Calculated properties

r2SCAN+U run on Fe2TlF7 (P4/mbm) finished: atomic volume = 14.7 Å³/atom
HSEsol run on NbTl3S4 (I-43m) finished: net magnetization = 0.00 Bohr magnetons per atom
r2SCAN+U run on Ni7O8 (C2/m) finished: E_hull (compound itself excluded from the hull) = 62 meV atom⁻¹, DOS at the Fermi level = 0.26 per eV per atom
HSE06 run on HfPdSrTe3 (Cmcm) finished: theoretical Eg = 0.00 eV